Calculated properties

optB88-vdW run on CoPt2Cu4 in P1 finished: net magnetic moment μ = 0.28 μ_B/atom